compound; space group; case; functional; remark; DOS near E_F (about ±0.2 eV) [states/eV per atom]; Fermi velocity averaged over the Fermi surface [10⁵ m/s]
rhombohedral ordered W0.5Mo0.5; R-3m; at 3 GPa; PBEsol; doubtful: the k-mesh, or the interpolation on it, may be too coarse; 0.772; 6.812